DFT results

When Rb2Ni2PtSe4 (No. 69) is calculated with r2SCAN+rVV10 shifted to the HSE06 gap, the refractive index in the long-wavelength limit is 2.64, the high-frequency dielectric constant ε∞ is 6.98, the real part of the complex refractive index at 589 nm is 3.26, the Δn(λ → ∞) is 0.102, the birefringence at 589 nm is 0.591 and the E_onset (direct absorption, α = 1/μm) is 2.02 eV.

When Nd2B6O10(OH)4·H2O (C2/c) is calculated with r2SCAN+rVV10 shifted to the HSE06 gap, the refractive index in the long-wavelength limit is 1.66, the high-frequency dielectric constant ε∞ is 2.74, the real part of the complex refractive index at 589 nm is 1.67, the Δn(λ → ∞) is 0.026, the birefringence at 589 nm is 0.027 and the Abbe number is 75.

We ran r2SCAN shifted to the HSE06 gap+SOC on Cs2UO2F4 (No. 12) and found that its refractive index in the long-wavelength limit is 1.59, its high-frequency dielectric constant ε∞ is 2.53, its real part of the complex refractive index at 589 nm is 1.60, its Δn(λ → ∞) is 0.137, its birefringence at 589 nm is 0.142 and its Abbe number is 64.

We ran r2SCAN shifted to the HSE06 gap on Ca2GdOsO6 (No. 12) and found that its refractive index in the long-wavelength limit is 2.16, its high-frequency dielectric constant ε∞ is 4.65, its real part of the complex refractive index at 589 nm is 2.27, its Δn(λ → ∞) is 0.031, its birefringence at 589 nm is 0.074 and its E_onset (direct absorption, α = 1/μm) is 2.80 eV.

We ran r2SCAN shifted to the HSE06 gap on CsCdScO3 (No. 63) and found that its refractive index in the long-wavelength limit is 1.94, its high-frequency dielectric constant ε∞ is 3.77, its real part of the complex refractive index at 589 nm is 1.98, its Δn(λ → ∞) is 0.048, its birefringence at 589 nm is 0.051 and its Abbe number is 34.

When C10H24Br2GeP2 (No. 15) is calculated with r2SCAN+rVV10 shifted to the HSE06 gap, the refractive index in the long-wavelength limit is 1.82, the high-frequency dielectric constant ε∞ is 3.32, the real part of the complex refractive index at 589 nm is 1.87, the Δn(λ → ∞) is 0.118, the birefringence at 589 nm is 0.144 and the Abbe number is 26.

We ran r2SCAN+rVV10 shifted to the HSE06 gap on Rb2MgGeBr6 (Fm-3m) and found that its refractive index in the long-wavelength limit is 1.98, its high-frequency dielectric constant ε∞ is 3.93, its real part of the complex refractive index at 589 nm is 2.07, its Abbe number is 14, its E_onset (direct absorption, α = 1/μm) is 3.58 eV and its calculated absorption threshold measured from the band-gap energy is 0.46 eV.

When CdAsO2F (No. 11) is calculated with r2SCAN shifted to the HSE06 gap, the refractive index in the long-wavelength limit is 1.89, the high-frequency dielectric constant ε∞ is 3.56, the real part of the complex refractive index at 589 nm is 1.93, the Δn(λ → ∞) is 0.178, the birefringence at 589 nm is 0.196 and the Abbe number is 29.

When Bi6TiO8(PO4)2 (No. 5) is calculated with r2SCAN shifted to the HSE06 gap, the refractive index in the long-wavelength limit is 2.15, the high-frequency dielectric constant ε∞ is 4.63, the real part of the complex refractive index at 589 nm is 2.21, the Δn(λ → ∞) is 0.058, the birefringence at 589 nm is 0.066 and the Abbe number is 27.

We ran r2SCAN+U shifted to the HSE06 gap on Li2Ni3TeO8 (C2/m) and found that its refractive index in the long-wavelength limit is 2.17, its high-frequency dielectric constant ε∞ is 4.71, its real part of the complex refractive index at 589 nm is 2.58, its Δn(λ → ∞) is 0.166, its birefringence at 589 nm is 0.630 and its E_onset (direct absorption, α = 1/μm) is 2.07 eV.

When K2Ca2BiSb (No. 99) is calculated with r2SCAN+rVV10 shifted to the HSE06 gap, the refractive index in the long-wavelength limit is 2.55, the high-frequency dielectric constant ε∞ is 6.50, the real part of the complex refractive index at 589 nm is 3.24, the Δn(λ → ∞) is 0.038, the birefringence at 589 nm is 0.104 and the E_onset (direct absorption, α = 1/μm) is 2.01 eV.

We ran r2SCAN+rVV10 shifted to the HSE06 gap on LiH2PO2 (C2/m) and found that its refractive index in the long-wavelength limit is 1.51, its high-frequency dielectric constant ε∞ is 2.27, its real part of the complex refractive index at 589 nm is 1.52, its Δn(λ → ∞) is 0.065, its birefringence at 589 nm is 0.067 and its Abbe number is 59.